Simulation summary

formula & space group & theory & V d-band centre (occupied states only) [eV] \\
\hline
Ti₂V₃C₄ & #12 & DFT-r2SCAN & -2.91 \\